DFT results

Calculations on the (210) surface of TlGdTi2O6 in Pmn21 with r²SCAN yield an ionization energy of 5.16 eV.
With r²SCAN, we obtain for the (11-1) surface of Cs2VSe3 in C2/m an ionization energy of 3.47 eV.
With r²SCAN, we obtain for the (0001) facet of La6RhO12 in R-3 an ionization energy of 5.46 eV.
With r2SCAN+rVV10, we obtain for the (100) facet of DyS2 in P21/c (remark: 4f levels left out) an ionization energy of 5.85 eV.
With r²SCAN, we obtain for the (010) facet of Ga3AlN4 in Pmn21 an ionization energy of 5.91 eV.
With r2SCAN+rVV10, we obtain for the (001) facet of K2ZnV2O7 in P42/mnm an ionization energy of 4.47 eV.
With r2SCAN+rVV10, we obtain for the (011) facet of TcBr3 in Pmmn an ionization energy of 5.39 eV.
With r²SCAN, we obtain for the (10-1) surface of Sc2S3 in C2/m an ionization energy of 6.16 eV.
With r²SCAN, we obtain for the (116) facet of Zn2SnON2 in I-4m2 an ionization energy of 5.71 eV.
Calculations on the (100) facet of ZnSb2 in P21/c with r2SCAN+rVV10 yield an ionization energy of 4.50 eV.
Calculations on the (0001) facet of α-quartz GeO2 in P3121 with r²SCAN yield an ionization energy of 8.71 eV.
With r²SCAN, we obtain for the (0001) surface of KHg2AlTe4 in P3121 an ionization energy of 4.80 eV.
With r²SCAN, we obtain for the (112) surface of MgMnSe2 in P-4m2 an ionization energy of 5.89 eV.
Calculations on the (0001) surface of Tl2SiF6 in P-3m1 with r2SCAN+rVV10 yield an ionization energy of 7.33 eV.
With r2SCAN+rVV10, we obtain for the (0001) facet of TeS2 in R-3m an ionization energy of 6.15 eV.
With r²SCAN, we obtain for the (110) facet of Ge3N4 in I-43d an ionization energy of 5.78 eV.
Calculations on the (010) facet of Sn2As3P in Pbam with r²SCAN yield an ionization energy of 5.26 eV.
Calculations on the (110) facet of ZrSn2Se4 in Pbam with r2SCAN+rVV10 yield an ionization energy of 4.78 eV.
Calculations on the (0001) facet of HfAl4C4 in R-3m with r²SCAN yield an ionization energy of 3.92 eV.
With r²SCAN, we obtain for the (101) facet of NaLiGeP2 in P2/m an ionization energy of 3.04 eV.
With r²SCAN, we obtain for the (001) facet of Ge3P5 in C2/m an ionization energy of 5.54 eV.
Calculations on the (100) surface of NaSbSe2 in Fd-3m with r²SCAN yield an ionization energy of 4.68 eV.
With r²SCAN, we obtain for the (100) facet of CaO2 in Pa-3 an ionization energy of 4.25 eV.
With r²SCAN, we obtain for the (0001) facet of akimotoite (MgSiO3) in R-3 an ionization energy of 5.20 eV.